| compound | case | method | remark | result |
|---|---|---|---|---|
| non-crystalline Ga-Zn oxide of metal composition Ga:Zn = 2:1 | Ga atom (bonded to 5 O; 3.86 Å from the defect) at interstitial H (charge -1; as H on metal; nearest metals Zn at 1.7 Å, Ga at 1.7 Å, Ga at 3.2 Å, Ga at 3.3 Å and Ga at 3.4 Å) | LAK on r2SCAN geometries | such values missed their lab check; a learned potential made the glass; usually not the lowest form at this charge; includes a lasting rearrangement of the glass | quadrupole interaction constant C_Q of the ⁷¹Ga nucleus -11.8 MHz |
| non-crystalline Ga-Zn oxide of metal composition Ga:Zn = 5:1 | Ga atom (bonded to 5 O; 3.55 Å from the defect) at an O vacancy (charge +2; the missing O was bonded to 3 Ga; nearest metals Ga at 1.8 Å, Ga at 2.0 Å, Ga at 2.4 Å, Ga at 3.2 Å and Ga at 3.2 Å) | r2SCAN | such values missed their lab check; a learned potential made the glass; the sign means little, as η is near 1 | quadrupole interaction constant C_Q of the ⁷¹Ga nucleus -16.1 MHz; η (EFG) 0.98 |